First-principles data

formula & system & functional & result \\
\hline
aqueous [Hf(H$_2$PO$_2$)(OH)$_3$(H$_2$O)$_2$] complex & distorted octahedral, singlet, ligand bound by 1 O; ligand, in any protonation state: hypophosphite & ωB97M-V/SMD//B3LYP-D4 with no outer waters & Wiberg bond index (WBI) for Hf–O(ligand) 0.52; lowest Hf–OH Wiberg bond index 0.82; highest WBI among the Hf–OH bonds 0.85; lowest Hf–OH2 Wiberg bond index 0.29; Hf–H₂O Wiberg bond order (highest value) 0.32 \\
[Hf(H$_3$SiO$_4$)(OH)$_5$]²⁻ anion in water & octahedral, singlet, ligand bound by 1 O, protonated at O ×3; ligand, in any protonation state: silicate & ωB97M-V/SMD//B3LYP-D4 with no outer waters & Wiberg bond index (WBI) for Hf–O(ligand) 0.57; lowest Hf–OH Wiberg bond index 0.54; highest WBI among the Hf–OH bonds 0.68 \\